Simulation summary

Rb₂AgAuH₆ (I4/mmm, No. 139), substitutional Pb on the Au site, 1 in 4; mBJ (remark: doubtful); calculated max. energy gap near EF 0.747 eV
Pt₃Cu (P4/mmm, No. 123), (110) face, 3.9 Å film; HSE06; calculated band gap 0.00 eV
Cd₂SnBr₆ (C2/m, No. 12); rVV10; lowest zone-centre optic mode frequency (negative when imaginary) 24.98 1/cm
CdZn3Se3Te (R3m); PBEsol; atomic volume 25.2 A^3/atom
Hf3NbCN2 (Imm2); PBEsol; bulk modulus 242 GPa
Nb₄MoCN₄ (P3m1, No. 156), neutral Nb monovacancy (site 1 of 4), 40-atom cell; r2SCAN; electronic DOS in a window of about ±0.4 eV centered on the Fermi energy 0.176 states/eV per atom
MnFeAs (F4̄3m, No. 216); optB86b-vdW (remark: doubtful); electronic DOS in a window of about ±0.4 eV centered on the Fermi energy 0.771 states/eV per atom; electron spin polarization in an energy window around EF 91.21 %; maximum spin magnetic moment on a single atom 2.715 Bohr magnetons; vs experiment: MnFeAs (P4/nmm): ordered moment = 3.6 μB (for Mn, neutron diffraction)
Ti4P3 (I-43d), neutral Ti interstitial, 28-atom cell; PBEsol+DMFT; max. long-lived d moment (PM state) 0.151 Bohr magnetons; highest instantaneous on-site magnetic moment of the d electrons 1.657 Bohr magnetons
4Hb-TaSe₂, substitutional Te on the Se site (site 1 of 2), 1 in 24; r2SCAN+D3(BJ); electronic DOS in a window of about ±0.4 eV centered on the Fermi energy 0.530 states/eV per atom
Ti₂CuH₂ (I4/mmm, No. 139), substitutional Au on the Cu site, 1 in 5; optPBE-vdW; electronic DOS in a window of about ±0.4 eV centered on the Fermi energy 0.825 states/eV per atom
BeHgS₂ (Pmn2₁, No. 31), (010) face, 22.9 Å film; HSE06; calculated lowest direct bandgap 2.039 eV
Zn₃Ga₂Ge₃N₈ (Cmm2, No. 35), substitutional Bi on the Ge site (site 2 of 2), 1 in 6; PBEsol; energy of substitution 3.81 eV
BiAs₂S₄ (P1, No. 1), substitutional Te on the As site (site 4 of 4), 1 in 8; rev-vdW-DF2; total spin magnetic moment of the cell 0.998 Bohr magnetons; maximum spin magnetic moment on a single atom 0.249 Bohr magnetons
Ta₁₂Cr (R3̄m, No. 166), (101̄1) face, 4.6 Å film; HSE12; work function Φ 4.05 eV
Zr₂CoSi (Pmc2₁, No. 26), neutral Si monovacancy, 32-atom cell, from the pure elements; r2SCAN; E_f 3.22 eV
IrRh₈ (I4/mmm, No. 139), (001) face, 5.7 Å film; r2SCAN+D3(BJ)+SOC; work function Φ 4.97 eV